Calculated properties

Within PBE0-D3(BJ) on r2SCAN+rVV10 geometries, the reaction La-O + CH3OH → La-OCH3 + H-O of one molecule with one La-O bond in amorphous LaAlO3 (at one 2.68 Å bond picked as typical, with the attacked La bonded to 6 O, and the leaving O to 1 Al and 3 La at angles of 92°, 100° and 141° to the bond) (remark: a learned potential made the glass; the attacked bond doesn't fully break) is found to have a theoretical band gap E$_g$ at Γ for the transition structure of 5.79 eV and a theoretical Γ-point band gap of the product supercell of 5.80 eV.

The reaction Ti-O + H2 → Ti-H + H-O of one molecule with one Ti-O bond in a-SrTiO$_3$ (single representative site, bond length 1.74 Å, nearest neighbors 5 O for the attacked Ti and 1 Ti and 3 Sr for the leaving O, whose other bonds lie at 111°, 127° and 142° to the breaking bond) was studied in PBE0-D3(BJ) on r2SCAN+rVV10 geometries (remark: a learned potential made the glass), where its theoretical supercell bandgap at the Γ point prior to insertion of the molecule equals 5.50 eV and its theoretical supercell band gap at Γ with the unreacted molecule nearby equals 5.44 eV.